Calculated properties

Task: estimate the LDA result for Ge3C (space group C2/m) (biaxially strained by -2% in the (010) plane).
Answer: D(E) averaged from about 0.2 eV below to about 0.2 eV above E_F 0.062 states/eV per atom

Q: What does LDA give for CaSnO2Se (space group Amm2) (remark: doubtful)?
A: The D(E) averaged from about 0.2 eV below to about 0.2 eV above E_F is 0.070 states/eV per atom.

Task: estimate the vdW-DF-cx result for Al3N2P (space group P3m1).
Answer: D(E) averaged from about 0.2 eV below to about 0.2 eV above E_F 0.122 states/eV per atom

Task: estimate the LDA result for CoPtSi4 (space group P4/mmm).
Answer: D(E) averaged from about 0.2 eV below to about 0.2 eV above E_F 0.203 states/eV per atom

Q: What does rVV10 give for NbWS2Se2 (space group P-6m2) (at a pressure of 1 GPa)?
A: The D(E) averaged from about 0.2 eV below to about 0.2 eV above E_F is 0.492 states/eV per atom.

Task: estimate the GGA-PBE result for YNbPtZn (space group Pm) (biaxially strained by +0.5% in the (001) plane).
Answer: D(E) averaged from about 0.2 eV below to about 0.2 eV above E_F 0.885 states/eV per atom, average v_F 2.554 10⁵ m/s, strain energy E_s 0.333 meV/atom and mean in-plane stress σ_∥ (positive = tensile) 0.643 GPa

Task: estimate the PW91 result for TaVS5 (space group I4mm) (at a pressure of 1 GPa).
Answer: D(E) averaged from about 0.2 eV below to about 0.2 eV above E_F 0.584 states/eV per atom

Q: What does r²SCAN give for HfPd (space group Cmcm) (at the lattice parameters of HfAl)?
A: The D(E) averaged from about 0.2 eV below to about 0.2 eV above E_F is 0.450 states/eV per atom and the average v_F is 4.076 10⁵ m/s.

Task: estimate the GGA-PBE result for VNiF (space group R3m) (-2.25% biaxial strain in the (0001) plane, other dimensions held).
Answer: D(E) averaged from about 0.2 eV below to about 0.2 eV above E_F 0.914 states/eV per atom, average v_F 2.773 10⁵ m/s, strain energy E_s 12.86 meV/atom and mean in-plane stress σ_∥ (positive = tensile) -8.086 GPa

Task: estimate the GGA-PBE result for Cs3Rb (space group Fm-3m) (+2% biaxial strain in the (111) plane).
Answer: D(E) averaged from about 0.2 eV below to about 0.2 eV above E_F 1.091 states/eV per atom and average v_F 4.538 10⁵ m/s

Q: What does GGA-PBE give for PdSn4 (space group Ccce)?
A: The D(E) averaged from about 0.2 eV below to about 0.2 eV above E_F is 0.331 states/eV per atom.

Task: estimate the LDA result for L10 NiFe (biaxially strained by -2% in the (001) plane).
Answer: D(E) averaged from about 0.2 eV below to about 0.2 eV above E_F 0.731 states/eV per atom, average v_F 3.976 10⁵ m/s, spin polarisation near the Fermi level -12.52 % and maximum local spin moment 2.323 μB
Experimentally, unstrained Fe0.5Ni0.5 (alloy, Fm-3m) has an ordered moment of 2.54 μB (single crystal, for Fe, 300 K, disordered, neutron scattering).